When SrRhO6I (P312) is calculated with HSE06 hybrid DFT, the average volume per atom is 14 Å³ per atom. We ran AM05 on LaLuCu2O4 (P-3m1) and found that its average volume per atom is 16 Å³ per atom. When SrBeAsH (P3m1) is calculated with HSE06 hybrid DFT, the average volume per atom is 16 Å³ per atom. We ran r2SCAN+rVV10 on Ni4AgSb (C2/m) and found that its average volume per atom is 13 Å³ per atom.